Simulation summary

Ta<sub>5</sub>VCr<sub>2</sub> intermetallic [I4/mmm, no. 139] was studied in AM05 (remark: doubtful: it includes the strain energy of another functional's geometry), where its energy of mixing from V3Cr and Ta3Cr in the P4/mmm structure equals 18.41 meV/atom.